Calculated properties

## In3PAs2 in P3m1, [0001] axis strained uniaxially by +2%
LDA results
strain energy: 3.291 meV atom⁻¹
uniaxial tensile stress (negative in compression): 1.985 GPa

## ordered Sn0.5GeSi1.5N4 in Pm
PET-OMAD-S (machine-learned potential) results
Debye temperature derived from elastic moduli: 590.0 K

## BaPb in Cmcm, -0.8% (001) biaxial strain
GGA-PBEsol results
calculated band gap: 0.00 eV

## ZrNi4As2 in P42/mnm, -1% (001) biaxial strain
r²SCAN results
electronic DOS in a window of about ±0.4 eV centered on the Fermi energy: 0.673 states/eV per atom